Simulation summary

Hf3Mn2Au [P4/mmm] was studied in DFT-r2SCAN, where its electric field gradient Vzz at Au equals -18.0 ×10²¹ V/m² and its quadrupole asymmetry parameter for gold equals 0.00.